crystal & system & method & result \\
\hline
isolated system of one neutral hydrogen atom and one neutral tantalum atom & lowest electronic state found & scalar-relativistic r2SCAN & E_HOMO at R = 0.07 Å -4.19 eV; E_HOMO at R = 0.1 Å -4.18 eV; E_HOMO at R = 0.125 Å -4.16 eV; E_HOMO at R = 0.15 Å -4.12 eV; E_HOMO at R = 0.2 Å -4.05 eV; E_HOMO at R = 0.25 Å -4.00 eV \\
isolated system of one neutral calcium atom and one neutral hafnium atom & lowest electronic state found & scalar-relativistic r2SCAN & E_HOMO at R = 2.2 Å -2.74 eV; E_HOMO at R = 2.4 Å -2.89 eV; E_HOMO at R = 2.6 Å -3.15 eV; E_HOMO at R = 2.8 Å -3.18 eV \\
isolated system of one neutral yttrium atom and one neutral tungsten atom & lowest electronic state found & scalar-relativistic r2SCAN & E_HOMO at R = 0.35 Å -3.60 eV; E_HOMO at R = 0.4 Å -2.71 eV; E_HOMO at R = 0.45 Å -4.56 eV; E_HOMO at R = 0.5 Å -4.77 eV; E_HOMO at R = 0.6 Å -4.19 eV; E_HOMO at R = 0.7 Å -4.21 eV \\
isolated system of one neutral helium atom and one neutral scandium atom & lowest electronic state found & scalar-relativistic r2SCAN & E_HOMO at R = 0.6 Å -2.90 eV; E_HOMO at R = 0.7 Å -2.62 eV; E_HOMO at R = 0.8 Å -4.12 eV; E_HOMO at R = 0.9 Å -4.01 eV; E_HOMO at R = 1 Å -3.91 eV; E_HOMO at R = 1.1 Å -3.83 eV \\
isolated system of one neutral antimony atom and one neutral lanthanum atom & lowest electronic state found & scalar-relativistic r2SCAN & E_HOMO at R = 1.4 Å -2.60 eV; E_HOMO at R = 1.5 Å -2.75 eV; E_HOMO at R = 1.6 Å -3.12 eV; E_HOMO at R = 1.8 Å -2.78 eV; E_HOMO at R = 2 Å -3.31 eV; E_HOMO at R = 2.2 Å -3.17 eV \\
isolated system of one neutral beryllium atom and one neutral magnesium atom & lowest electronic state found & scalar-relativistic r2SCAN & E_HOMO at R = 1.2 Å -4.79 eV; E_HOMO at R = 1.3 Å -4.55 eV; E_HOMO at R = 1.4 Å -4.30 eV; E_HOMO at R = 1.5 Å -4.05 eV; E_HOMO at R = 1.6 Å -4.22 eV; E_HOMO at R = 1.8 Å -3.84 eV \\
an isolated pair of neutral N and Se atoms & lowest electronic state found & scalar-relativistic r2SCAN & E_HOMO at R = 0.4 Å -3.28 eV; E_HOMO at R = 0.45 Å -3.44 eV; E_HOMO at R = 0.5 Å -3.16 eV; E_HOMO at R = 0.6 Å -2.86 eV; E_HOMO at R = 0.7 Å -3.68 eV; E_HOMO at R = 0.8 Å -3.28 eV \\
an isolated pair of neutral Ar and Co atoms & lowest electronic state found & scalar-relativistic r2SCAN & E_HOMO at R = 1.8 Å -4.04 eV; E_HOMO at R = 2 Å -4.04 eV; E_HOMO at R = 2.2 Å -4.11 eV; E_HOMO at R = 2.4 Å -4.01 eV; E_HOMO at R = 2.6 Å -3.98 eV; E_HOMO at R = 2.8 Å -4.01 eV \\
isolated system of one neutral calcium atom and one neutral cadmium atom & lowest electronic state found & scalar-relativistic r2SCAN & E_HOMO at R = 1.2 Å -3.66 eV; E_HOMO at R = 1.3 Å -3.52 eV; E_HOMO at R = 1.4 Å -3.36 eV; E_HOMO at R = 1.5 Å -3.20 eV; E_HOMO at R = 1.6 Å -3.05 eV; E_HOMO at R = 1.8 Å -3.43 eV \\
isolated system of one neutral silver atom and one neutral hafnium atom & lowest electronic state found & scalar-relativistic r2SCAN & E_HOMO at R = 1.5 Å -3.72 eV; E_HOMO at R = 1.6 Å -3.55 eV; E_HOMO at R = 1.8 Å -3.36 eV; E_HOMO at R = 2 Å -3.37 eV; E_HOMO at R = 2.2 Å -3.43 eV; E_HOMO at R = 2.4 Å -3.77 eV \\
isolated system of one neutral iodine atom and one neutral lutetium atom & lowest electronic state found & scalar-relativistic r2SCAN & E_HOMO at R = 1.5 Å -3.50 eV; E_HOMO at R = 1.6 Å -3.11 eV; E_HOMO at R = 1.8 Å -3.68 eV; E_HOMO at R = 2 Å -3.86 eV; E_HOMO at R = 2.2 Å -4.05 eV; E_HOMO at R = 2.4 Å -4.26 eV \\
isolated system of one neutral rhodium atom and one neutral iodine atom & lowest electronic state found & scalar-relativistic r2SCAN & E_HOMO at R = 0.35 Å -4.13 eV; E_HOMO at R = 0.4 Å -4.53 eV; E_HOMO at R = 0.45 Å -4.91 eV; E_HOMO at R = 0.5 Å -5.86 eV; E_HOMO at R = 0.6 Å -5.11 eV; E_HOMO at R = 0.7 Å -3.67 eV \\
isolated system of one neutral rhodium atom and one neutral tellurium atom & lowest electronic state found & scalar-relativistic r2SCAN & E_HOMO at R = 0.35 Å -4.16 eV; E_HOMO at R = 0.4 Å -4.68 eV; E_HOMO at R = 0.45 Å -4.02 eV; E_HOMO at R = 0.5 Å -5.10 eV; E_HOMO at R = 0.6 Å -4.86 eV; E_HOMO at R = 0.7 Å -3.21 eV \\
isolated system of one neutral calcium atom and one neutral krypton atom & lowest electronic state found & scalar-relativistic r2SCAN & E_HOMO at R = 0.6 Å -5.33 eV; E_HOMO at R = 0.7 Å -4.26 eV; E_HOMO at R = 0.8 Å -2.82 eV; E_HOMO at R = 0.9 Å -1.86 eV; E_HOMO at R = 1 Å -3.02 eV; E_HOMO at R = 1.1 Å -2.75 eV \\
isolated system of one neutral helium atom and one neutral arsenic atom & lowest electronic state found & scalar-relativistic r2SCAN & E_HOMO at R = 2.2 Å -5.64 eV; E_HOMO at R = 2.4 Å -5.90 eV; E_HOMO at R = 2.6 Å -6.06 eV; E_HOMO at R = 2.8 Å -6.16 eV; E_HOMO at R = 3 Å -6.22 eV \\
isolated system of one neutral boron atom and one neutral bismuth atom & lowest electronic state found & scalar-relativistic r2SCAN & E_HOMO at R = 0.2 Å -2.74 eV; E_HOMO at R = 0.25 Å -2.89 eV; E_HOMO at R = 0.3 Å -3.52 eV; E_HOMO at R = 0.35 Å -4.16 eV; E_HOMO at R = 0.4 Å -4.36 eV; E_HOMO at R = 0.45 Å -4.56 eV \\